Simulation summary

Formula; Space group; Method; Average DOS within approximately ±0.2 eV of the Fermi level [states/eV per atom]; Mean Fermi speed [10⁵ m/s]
rhombohedral LaPdGaSn; R3m; HISS; 0.352; 7.291